First-principles data

With r²SCAN+rVV10, we obtain for the reaction Si-O + H2O → Si-OH + H-O of one molecule with one Si-O bond in organosilicate glass (SiCOH) with CH3/Si = 2/3 (Si<sub>27</sub>C<sub>18</sub>O<sub>45</sub>H<sub>54</sub> model) (one site chosen for a low-lying TS, d(Si–O) = 1.63 Å, ∠Si–O–Si = 126°, 4 O on the attacked Si, 2 Si on the leaving O) (remark: barely checked against measurements; the glass is a bond-switching model; probably about 0.2 eV too low, to judge by coupled cluster on molecules) a TS energy (relative to the isolated molecule and bare glass) of 0.83 eV and a ΔE‡ relative to the molecule's lowest minimum beside the bond of 1.31 eV.